[DFT (r2SCAN)] LaPdSn (Pnma), 119Sn Mössbauer spectrum: isomer shift against CaSnO3 or SnO2 (Sn) = 1.81 mm/s, quadrupole splitting (Sn) = -0.73 mm/s, field gradient Vzz (Sn) = 8.74 ×10²¹ V/m², field gradient's asymmetry (Sn) = 0.13
[DFT (r2SCAN)] Ag2 In1 Sn1 Sr1 (Imm2), recoil-free γ-ray resonance absorption by tin-119: isomer shift against CaSnO3 or SnO2 (Sn) = 1.93 mm/s, quadrupole splitting (Sn) = -0.49 mm/s, field gradient Vzz (Sn) = 5.84 ×10²¹ V/m², field gradient's asymmetry (Sn) = 0.20
[DFT (r2SCAN)] Ga2 Pd8 Sn1 (C2/m), recoil-free γ-ray resonance absorption by tin-119: isomer shift against CaSnO3 or SnO2 (Sn) = 1.55 mm/s, quadrupole splitting (Sn) = 0.86 mm/s, field gradient Vzz (Sn) = -10.4 ×10²¹ V/m², field gradient's asymmetry (Sn) = 0.01
[DFT (r2SCAN)] Ba1 Sn1 Sr1 (Pnma), recoil-free γ-ray resonance absorption by tin-119: isomer shift against CaSnO3 or SnO2 (Sn) = 1.94 mm/s, quadrupole splitting (Sn) = -0.17 mm/s, field gradient Vzz (Sn) = 1.89 ×10²¹ V/m², field gradient's asymmetry (Sn) = 0.77
[r2SCAN+rVV10] Ca1 Cl8 Pb1 Sn2 (P1̄), recoil-free γ-ray resonance absorption by tin-119: isomer shift against CaSnO3 or SnO2 (Sn) = 4.09 mm/s, quadrupole splitting (Sn) = 0.63 mm/s, field gradient Vzz (Sn) = -7.44 ×10²¹ V/m², field gradient's asymmetry (Sn) = 0.39
[DFT (r2SCAN)] kesterite Cu₂BeSnSe₄, recoil-free γ-ray resonance absorption by tin-119: isomer shift against CaSnO3 or SnO2 (Sn) = 1.89 mm/s, quadrupole splitting (Sn) = 0.16 mm/s, field gradient Vzz (Sn) = -1.89 ×10²¹ V/m², field gradient's asymmetry (Sn) = 0.00
[DFT (r2SCAN)] Ti4Ga5Sn (P4/m), 119Sn Mössbauer spectrum: isomer shift against CaSnO3 or SnO2 (Sn) = 1.61 mm/s, quadrupole splitting (Sn) = 1.10 mm/s, field gradient Vzz (Sn) = -13.2 ×10²¹ V/m², field gradient's asymmetry (Sn) = 0.00
[DFT (r2SCAN)] Ge1 Sn1 Zr1 (Cmcm), recoil-free γ-ray resonance absorption by tin-119: isomer shift against CaSnO3 or SnO2 (Sn) = 1.85 mm/s, quadrupole splitting (Sn) = 1.09 mm/s, field gradient Vzz (Sn) = -13.2 ×10²¹ V/m², field gradient's asymmetry (Sn) = 0.06
[DFT (r2SCAN)] Ca1 O12 P4 Sn1 (C2/c), recoil-free γ-ray resonance absorption by tin-119: isomer shift against CaSnO3 or SnO2 (Sn) = 4.67 mm/s, quadrupole splitting (Sn) = 0.16 mm/s, field gradient Vzz (Sn) = -1.76 ×10²¹ V/m², field gradient's asymmetry (Sn) = 0.90
[DFT (r2SCAN)] Al1 Nb6 Sn1 (Amm2), recoil-free γ-ray resonance absorption by tin-119: isomer shift against CaSnO3 or SnO2 (Sn) = 1.45 mm/s, quadrupole splitting (Sn) = 0.08 mm/s, field gradient Vzz (Sn) = -0.91 ×10²¹ V/m², field gradient's asymmetry (Sn) = 0.10
[DFT (r2SCAN)] Fe2 Hf1 O6 Sn1 (P1), recoil-free γ-ray resonance absorption by tin-119: isomer shift against CaSnO3 or SnO2 (Sn) = 0.18 mm/s, quadrupole splitting (Sn) = -0.32 mm/s, field gradient Vzz (Sn) = 3.51 ×10²¹ V/m², field gradient's asymmetry (Sn) = 0.75
[DFT (r2SCAN)] Ag3 In2 Sn2 (C2/m), recoil-free γ-ray resonance absorption by tin-119: isomer shift against CaSnO3 or SnO2 (Sn) = 2.53 mm/s, quadrupole splitting (Sn) = -0.62 mm/s, field gradient Vzz (Sn) = 7.39 ×10²¹ V/m², field gradient's asymmetry (Sn) = 0.24
[DFT (r2SCAN)] Hf3Sn2S8 (C2/m), 119Sn Mössbauer spectrum: isomer shift against CaSnO3 or SnO2 (Sn) = 3.76 mm/s, quadrupole splitting (Sn) = 0.53 mm/s, field gradient Vzz (Sn) = -6.13 ×10²¹ V/m², field gradient's asymmetry (Sn) = 0.52
[DFT (r2SCAN)] Co1 O8 S2 Sn1 (P1̄), recoil-free γ-ray resonance absorption by tin-119: isomer shift against CaSnO3 or SnO2 (Sn) = 4.67 mm/s, quadrupole splitting (Sn) = 0.62 mm/s, field gradient Vzz (Sn) = -7.51 ×10²¹ V/m², field gradient's asymmetry (Sn) = 0.08
[r2SCAN+rVV10] Eu2 S4 Sn1 (Pbam), recoil-free γ-ray resonance absorption by tin-119: isomer shift against CaSnO3 or SnO2 (Sn) = 1.91 mm/s, quadrupole splitting (Sn) = 0.88 mm/s, field gradient Vzz (Sn) = -10.4 ×10²¹ V/m², field gradient's asymmetry (Sn) = 0.31
[DFT (r2SCAN)] Ba2Zn4SnSi3 (P4mm), 119Sn Mössbauer spectrum: isomer shift against CaSnO3 or SnO2 (Sn) = 1.81 mm/s, quadrupole splitting (Sn) = -0.96 mm/s, field gradient Vzz (Sn) = 11.6 ×10²¹ V/m², field gradient's asymmetry (Sn) = 0.00
[DFT (r2SCAN)] Ra2HfSnO6 (Fm-3m), 119Sn Mössbauer spectrum: isomer shift against CaSnO3 or SnO2 (Sn) = 0.10 mm/s, quadrupole splitting (Sn) = 0.00 mm/s
[DFT (r2SCAN)] Au1 Fe1 Sn2 (P3̄m1), recoil-free γ-ray resonance absorption by tin-119: isomer shift against CaSnO3 or SnO2 (Sn) = 1.99 mm/s, quadrupole splitting (Sn) = -0.83 mm/s, field gradient Vzz (Sn) = 10.0 ×10²¹ V/m², field gradient's asymmetry (Sn) = 0.10
[DFT (r2SCAN)] Mg4 Rh1 Sn2 (Cmmm), recoil-free γ-ray resonance absorption by tin-119: isomer shift against CaSnO3 or SnO2 (Sn) = 1.83 mm/s, quadrupole splitting (Sn) = -0.27 mm/s, field gradient Vzz (Sn) = 2.88 ×10²¹ V/m², field gradient's asymmetry (Sn) = 0.94
[DFT (r2SCAN)] Hf1 Sn1 V1 (P4/nmm), recoil-free γ-ray resonance absorption by tin-119: isomer shift against CaSnO3 or SnO2 (Sn) = 1.60 mm/s, quadrupole splitting (Sn) = 0.10 mm/s, field gradient Vzz (Sn) = -1.26 ×10²¹ V/m², field gradient's asymmetry (Sn) = 0.00
[r2SCAN+rVV10] Cs2Zn3SnAs4 (C222), 119Sn Mössbauer spectrum: isomer shift against CaSnO3 or SnO2 (Sn) = 1.60 mm/s, quadrupole splitting (Sn) = 0.19 mm/s, field gradient Vzz (Sn) = -2.30 ×10²¹ V/m², field gradient's asymmetry (Sn) = 0.00
[DFT (r2SCAN)] F6 Mn1 Sn1 (R3̄), recoil-free γ-ray resonance absorption by tin-119: isomer shift against CaSnO3 or SnO2 (Sn) = -0.28 mm/s, quadrupole splitting (Sn) = 0.07 mm/s, field gradient Vzz (Sn) = -0.89 ×10²¹ V/m², field gradient's asymmetry (Sn) = 0.01
[DFT (r2SCAN)] C15b Laves phase MgCu₄Sn, recoil-free γ-ray resonance absorption by tin-119: isomer shift against CaSnO3 or SnO2 (Sn) = 1.61 mm/s, quadrupole splitting (Sn) = 0.00 mm/s
[DFT (r2SCAN)] Ga3 Pd1 Sn1 (P2₁/m), recoil-free γ-ray resonance absorption by tin-119: isomer shift against CaSnO3 or SnO2 (Sn) = 2.59 mm/s, quadrupole splitting (Sn) = -0.63 mm/s, field gradient Vzz (Sn) = 7.42 ×10²¹ V/m², field gradient's asymmetry (Sn) = 0.37